Computed values

We ran r²SCAN+D4 on C6H16ClN (P31c) (at 1.5 GPa) and found that its computed bandgap energy is 6.63 eV.
When MgCd2Zn3Te6 (Pmm2) is calculated with r2SCAN, the formation energy from the elements is -0.63 eV atom⁻¹.
When BaNbP2 (R-3m) is calculated with LAK (remark: doubtful: it includes the strain energy of another functional's geometry), the formation energy from the elements is -0.85 eV atom⁻¹.
We ran GW (G0W0 from HSE06) on ordered In0.25Al0.75P0.25As0.75 (Pmm2) and found that its computed minimum vertical band gap is 2.247 eV.